compound & space group & case & theory & compression modulus [GPa] \\
\hline
hexagonal ordered Sn₀.₅Ge₀.₂₅Si₀.₂₅ & P6̄m2 & - & PBEsol & 57 \\
CoNi2Pd & R-3m & - & PET-OMat-S (machine-learned potential) & 187 \\
cubic La₆AlInC₂ & Fm3̄m & - & HSE06 & 59 \\
Fr2NaBiH2F4 & I4/mmm & - & PBEsol & 28 \\
InAl3BP5 & R3m & - & PET-OMat-S (machine-learned potential) & 82 \\
Mg2LaBiO6 & R-3 & - & HISS & 147 \\
orthorhombic BaCaZnBi₂ & Cmc2₁ & - & PBEsol & 35 \\
monoclinic GaSc₂BP₄ & Pm & - & PBEsol & 85 \\
monoclinic InGa₂PAs₂ & Cm & - & r2SCAN & 71 \\
rhombohedral In₂Al₂Sb₃As & R3m & - & PBEsol & 51 \\
tetragonal NbPt₂ & I4/mmm & - & HSEsol & 281 \\
tetragonal TiIr₂Cu & P4/mmm & - & PBEsol & 266 \\
monoclinic CaInO₂Br & C2/m & - & MACE-MPA-0 (machine-learned potential) & 49 \\
rhombohedral TeSeO₆ & R3̄ & superlattice with 1/1 periodicity & PBEsol & 113 \\
tetragonal Al₃PAs₂ & I4̄m2 & - & GFN1-xTB (tight binding) & 68 \\
tetragonal CaMgAg₄Se₈ & I4̄ & - & PBEsol & 47 \\
hexagonal ScSeH & P6̄m2 & - & HSE06 & 100 \\
monoclinic Sc₃TlIn₂Te₆ & C2/m & - & HSE06 & 34 \\
Mn2PtGe & P4/mmm & - & HSE06 & 109 \\
V2CoC & R3m & - & PET-OMat-S (machine-learned potential) & 199 \\
trigonal InSbTeO₆ & P312 & - & PBEsol & 56 \\
monoclinic KAgBiCl₆ & C2 & - & PBEsol & 12 \\
AgZnAsO4 & I-4 & - & PBEsol & 46 \\
monoclinic ordered Sn₀.₂Si₀.₈ & C2/m & - & r2SCAN & 82 \\